Calculated properties

Compound, Symmetry, Case, Method, Result
double perovskite Ba2ZnWO6, -, -, r2SCAN+U, "four-phonon contribution to the total scattering rate of heat-carrying phonons at 300 K (BTE, r2SCAN+U) 12.0 %"
MgGaTi(PO4)3, "R3c, No. 161", -, r2SCAN+U, "four-phonon contribution to the total scattering rate of heat-carrying phonons at 300 K (BTE, r2SCAN+U) 16.3 %"
RbCu5V3O13, P-1, temperature: 300, r2SCAN+U, "four-phonon contribution to the total scattering rate of heat-carrying phonons at 300 K (BTE, r2SCAN+U) 14.1 %; phonon mean free path at 50% cumulative lattice thermal conductivity at 300 K (BTE, r2SCAN+U) 19.5 nm"
CuHgMn2O6, "C2/m, No. 12", temperature: 300, r2SCAN+U, "four-phonon contribution to the total scattering rate of heat-carrying phonons at 300 K (BTE, r2SCAN+U) 8.0 %; phonon mean free path at 50% cumulative lattice thermal conductivity at 300 K (BTE, r2SCAN+U) 70.3 nm"